DFT results

1. WO3 in P4/nmm: r2SCAN+rVV10 ρ_calc 6.96 g/cc, decomposition energy ΔEd (compound minus competing phases) 18 meV per atom, crystal binding energy relative to isolated atoms 6.55 eV/atom; vs expt.: WO3 (P21/c): cohesive energy = 2439.8 kJ/mol (standard enthalpy of atomisation at 298 K); WO3 (monoclinic, P21/c): density = 7.2 g/cm³
2. CaAgBi in P63mc: r2SCAN ρ_calc 7.43 g/cc, decomposition energy ΔEd (compound minus competing phases) -26 meV per atom, crystal binding energy relative to isolated atoms 3.06 eV/atom